Simulation summary

Task: estimate the DFT-PBE result for cubic La₃URu₄ in I4̄3m, No. 217.
Answer: D<sub>calc</sub> 9.92 g/cm^3, E<sub>hull</sub> (compound itself excluded from the hull) 236 meV/atom, cohesive energy 5.79 eV per atom and total density of states (TDOS) at E<sub>F</sub> 0.92 per eV per atom

Q: What does DFT-r2SCAN give for magnesium tantalum tungsten nitride (Mg<sub>2</sub>TaWN<sub>5</sub>) in Cm?
A: The D<sub>calc</sub> is 7.93 g/cm^3, the E<sub>hull</sub> (compound itself excluded from the hull) is 173 meV/atom and the cohesive energy is 5.74 eV per atom.

Task: estimate the DFT-r2SCAN result for SmZrSb in I4/mmm.
Answer: D<sub>calc</sub> 7.65 g/cm^3, E<sub>hull</sub> (compound itself excluded from the hull) 7 meV/atom and total density of states (TDOS) at E<sub>F</sub> 0.94 per eV per atom

Task: estimate the DFT-r2SCAN result for LiMoF6 in Fm-3m.
Answer: D<sub>calc</sub> 3.06 g/cm^3 and cohesive energy 4.42 eV per atom

Q: What does DFT-PBE give for CeTa3N5 in Cmcm?
A: The D<sub>calc</sub> is 11.74 g/cm^3, the E<sub>hull</sub> (compound itself excluded from the hull) is 32 meV/atom, the cohesive energy is 7.32 eV per atom and the total density of states (TDOS) at E<sub>F</sub> is 0.57 per eV per atom.

Task: estimate the DFT-PBE result for LiSiBO<sub>4</sub> in I-4.
Answer: D<sub>calc</sub> 2.69 g/cm^3, E<sub>hull</sub> (compound itself excluded from the hull) 64 meV/atom and cohesive energy 6.06 eV per atom

Task: estimate the DFT-r2SCAN result for radium barium cobalt fluoride (RaBaCoF<sub>6</sub>) in I4mm.
Answer: D<sub>calc</sub> 6.39 g/cm^3

Q: What does DFT-r2SCAN give for HfTi2N3Cl3 in Pmmn?
A: The D<sub>calc</sub> is 4.23 g/cm^3, the E<sub>hull</sub> (compound itself excluded from the hull) is 20 meV/atom and the cohesive energy is 5.68 eV per atom.